DFT results

Task: estimate the r²SCAN result for the 11 O atoms (those within 4 Å of the defect) at interstitial H (charge -1; as H on metal; nearest metals Zn at 1.7 Å, Ga at 1.8 Å, In at 2.6 Å, Ga at 3.2 Å and Zn at 3.2 Å) in amorphous In-Ga-Zn-O (In:Ga:Zn = 3:1:2) (remark: not checked against measurements; a learned potential made the glass; usually not the lowest form at this charge; without the cell's charged background, about 0.2 eV higher per unit of positive charge).
Answer: initial-state ⟨EB(defect) − EB(no defect)⟩ for the O 1s level of the same atoms -0.26 eV

Q: What does r²SCAN give for the 12 non-hydroxyl O atoms (those within 4 Å of the defect) at interstitial H (charge -1; as a hydroxyl; nearest metals Zn at 2.4 Å, Zn at 2.4 Å, Ga at 2.5 Å, In at 2.9 Å and Ga at 2.9 Å) in InGaZnO4 (amorphous, low density, 5.53 g/cm³) (remark: not checked against measurements; a learned potential made the glass; metals trap two of the electrons, and in HSE06 such forms are almost never as stable as charge +1; includes a lasting rearrangement of the glass; without the cell's charged background, about 0.2 eV higher per unit of positive charge)?
A: The initial-state ⟨EB(defect) − EB(no defect)⟩ for the O 1s level of the same atoms is -0.05 eV.

Task: estimate the PBEsol on HSE06 geometries result for the model's 72 O atoms bonded to two Si in the amorphous SiO2 in a stack of model 2 of the SiO2/Si(110) interface (remark: atoms' shifts narrowly missed their lab check; one small model of the interface).
Answer: average initial-state O 1s core-level shift relative to the mean binding energy inside the amorphous SiO2 0.00 eV, lowest initial-state shift ΔEB of the O 1s level relative to its mean in the interior of the amorphous SiO2 -0.39 eV and maximum initial-state O 1s binding energy minus the corresponding average inside the amorphous SiO2 0.33 eV

Q: What does r²SCAN give for the 13 O atoms (those within 4 Å of the defect) at an O vacancy (charge 0; the missing O was bonded to 1 In and 3 Ga; nearest metals In at 1.8 Å, Ga at 1.9 Å, Ga at 2.3 Å, Ga at 2.3 Å and Ga at 3.2 Å) in amorphous In-Ga-O with In:Ga = 1:2 (remark: not checked against measurements; a learned potential made the glass)?
A: The initial-state ⟨EB(defect) − EB(no defect)⟩ for the O 1s level of the same atoms is 0.05 eV.

Task: estimate the r²SCAN result for the 10 O atoms (those within 4 Å of the defect) at an O vacancy (charge +2; the missing O was bonded to 3 In; nearest metals In at 2.5 Å, In at 2.5 Å, In at 2.5 Å, In at 3.3 Å and Zn at 3.4 Å) in amorphous In-Ga-Zn-O (In:Ga:Zn = 2:1:2) (remark: not checked against measurements; a learned potential made the glass; includes a lasting rearrangement of the glass; without the cell's charged background, about 0.2 eV higher per unit of positive charge).
Answer: initial-state ⟨EB(defect) − EB(no defect)⟩ for the O 1s level of the same atoms 0.10 eV

Task: estimate the r²SCAN result for the 19 non-hydroxyl O atoms (those within 4 Å of the defect) at an O vacancy holding two H (charge +2; as one H on metal and a hydroxyl; the missing O was bonded to 1 In and 3 Zn; nearest metals Zn at 1.9 Å, Zn at 2.2 Å, In at 2.3 Å, Zn at 2.8 Å and Zn at 3.1 Å) in amorphous In-Zn-O with In:Zn = 1:5 (remark: not checked against measurements; a learned potential made the glass; without the cell's charged background, about 0.2 eV higher per unit of positive charge).
Answer: initial-state ⟨EB(defect) − EB(no defect)⟩ for the O 1s level of the same atoms 0.12 eV

Task: estimate the r²SCAN result for the 12 O atoms (those within 4 Å of the defect) at an O vacancy (charge +2; the missing O was bonded to 1 In and 2 Zn; nearest metals Zn at 2.2 Å, Zn at 2.3 Å, In at 2.4 Å, Zn at 3.1 Å and In at 3.1 Å) in amorphous In-Ga-Zn-O (In:Ga:Zn = 2:1:3) (remark: not checked against measurements; a learned potential made the glass; without the cell's charged background, about 0.2 eV higher per unit of positive charge).
Answer: initial-state ⟨EB(defect) − EB(no defect)⟩ for the O 1s level of the same atoms 0.23 eV

Q: What does r²SCAN give for the 12 O atoms (those within 4 Å of the defect) at an O vacancy holding one H (charge -1; as H on metal; the missing O was bonded to 1 In and 2 Ga; nearest metals Ga at 1.8 Å, In at 2.0 Å, Ga at 2.7 Å, Ga at 3.0 Å and Ga at 3.5 Å) in amorphous In-Ga-O with In:Ga = 3:1 (remark: not checked against measurements; a learned potential made the glass; it may ionize in a larger cell; metals trap two of the electrons, and in HSE06 such forms are almost never as stable as charge +1; without the cell's charged background, about 0.2 eV higher per unit of positive charge)?
A: The initial-state ⟨EB(defect) − EB(no defect)⟩ for the O 1s level of the same atoms is -0.11 eV.

Q: What does r²SCAN give for the 13 O atoms (those within 4 Å of the defect) at an O vacancy holding one H (charge -1; as H on metal; the missing O was bonded to 1 In, 1 Ga and 1 Zn; nearest metals Ga at 2.1 Å, Zn at 2.3 Å, Zn at 3.1 Å, In at 3.4 Å and Zn at 3.5 Å) in amorphous In-Ga-Zn-O (In:Ga:Zn = 1:3:6) (remark: not checked against measurements; a learned potential made the glass; it may ionize in a larger cell; metals trap two of the electrons, and in HSE06 such forms are almost never as stable as charge +1; without the cell's charged background, about 0.2 eV higher per unit of positive charge)?
A: The initial-state ⟨EB(defect) − EB(no defect)⟩ for the O 1s level of the same atoms is -0.03 eV.

Q: What does r²SCAN give for the 13 non-hydroxyl O atoms (those within 4 Å of the defect) at interstitial H (charge -1; as a hydroxyl; nearest metals Ga at 2.4 Å, Ga at 2.4 Å, Ga at 2.8 Å, Ga at 3.0 Å and Ga at 3.3 Å) in amorphous Ga2O3 (remark: not checked against measurements; a learned potential made the glass; metals trap two of the electrons, and in HSE06 such forms are almost never as stable as charge +1; includes a lasting rearrangement of the glass; without the cell's charged background, about 0.2 eV higher per unit of positive charge)?
A: The initial-state ⟨EB(defect) − EB(no defect)⟩ for the O 1s level of the same atoms is -0.10 eV.

Task: estimate the PBEsol on r2SCAN geometries result for the model's 8 O atoms bonded to three W and one Al in the amorphous Al2O3 in a stack of a-Al2O3 with W(110) top and bottom electrodes (remark: atoms' shifts narrowly missed their lab check; one small model of the interface; the stack has a lower, rebuilt form; the shift's zero is unsure by a few tenths of an eV).
Answer: average initial-state O 1s chemical shift referenced to the mean peak position in amorphous Al2O3 between 3 and 5.5 Å from the metal 0.96 eV, minimum initial-state contribution to the O 1s binding-energy shift, measured from the mean line 3 to 5.5 Å into the amorphous Al2O3 from the metal 0.78 eV and maximum initial-state contribution to the O 1s binding-energy shift, measured from the mean line 3 to 5.5 Å into the amorphous Al2O3 from the metal 1.19 eV

Task: estimate the r²SCAN result for the 18 O atoms (those within 4 Å of the defect) at an O vacancy holding two H (charge 0; as two H on metals; the missing O was bonded to 3 In and 1 Zn; nearest metals In at 1.9 Å, In at 2.5 Å, In at 2.5 Å, Zn at 2.6 Å and In at 3.6 Å) in amorphous In-Ga-Zn-O (In:Ga:Zn = 5:1:3) (remark: not checked against measurements; a learned potential made the glass).
Answer: initial-state ⟨EB(defect) − EB(no defect)⟩ for the O 1s level of the same atoms -0.06 eV